Simulation summary

Within r2SCAN meta-GGA, Bi₂Ir₂O₇ pyrochlore(1 0 0) is found to have a work function of 4.74 eV.
Ra₂HfTiO₆ [Fm3̄m] (start: HSE06, carriers: holes) was studied in G₀W₀@HSE06, with spin-orbit coupling where it matters, averaged at 300 K, over all directions, where its avg. mh* at the G0W0 level equals 1.37 mₑ.